DFT results

crystal; symmetry; case; method; calculated VBM–CBM gap [eV]
KSbS3; Pc; start: r²SCAN; GW (G0W0 from r²SCAN); 2.18
tetragonal CrLi4H4O; I4/m; -; r²SCAN; 1.06
monoclinic La2BaF8; C2/m; -; HSE; 9.13
monoclinic Co3MgO6; C2/m; -; r²SCAN+U; 1.59